DFT results

Within phonons alone in r2SCAN, at 300 K, intermetallic SmPd5Cu4 (space group Cmmm) is found to have a mean free path of electrons at 300 K in r2SCAN of 20.8 nm. Within phonons alone in r2SCAN, at 300 K, Zr2B2N (space group R-3m) is found to have a mean free path of electrons at 300 K in r2SCAN of 10.1 nm. Within phonons alone in r2SCAN, at 300 K, SnP (space group I4mm) is found to have a mean free path of electrons at 300 K in r2SCAN of 15.1 nm. intermetallic CaAu2 (space group Imma) was studied in phonons alone in r2SCAN, at 300 K, where its mean free path of electrons at 300 K in r2SCAN equals 12.7 nm. scandium vanadium boride (ScVB4) (space group P6/mmm) was studied in phonons alone in r2SCAN, at 300 K, where its mean free path of electrons at 300 K in r2SCAN equals 18.0 nm. Within phonons alone in r2SCAN, at 300 K, TiMoTc2 (space group Fm-3m) is found to have a mean free path of electrons at 300 K in r2SCAN of 21.9 nm. Within phonons alone in r2SCAN, at 300 K, vanadium boride (V3B4) (space group P42/nmc) is found to have a mean free path of electrons at 300 K in r2SCAN of 10.7 nm. Within phonons alone in r2SCAN, at 300 K, Mg2AgB2 (space group R-3m) is found to have a mean free path of electrons at 300 K in r2SCAN of 14.9 nm. Within phonons alone in r2SCAN, at 300 K, lutetium tin selenide (Lu3SnSe2) (space group Immm) is found to have a mean free path of electrons at 300 K in r2SCAN of 9.6 nm. palladium boride (Pd5B2) (space group C2/c) was studied in phonons alone in r2SCAN, at 300 K, where its mean free path of electrons at 300 K in r2SCAN equals 8.5 nm. intermetallic Mg5Rh6Tl (space group Immm) was studied in phonons alone in r2SCAN, at 300 K, where its mean free path of electrons at 300 K in r2SCAN equals 15.5 nm. Within phonons alone in r2SCAN, at 300 K, scandium magnesium boride (ScMg3B8) (space group P6/mmm) is found to have a mean free path of electrons at 300 K in r2SCAN of 22.5 nm.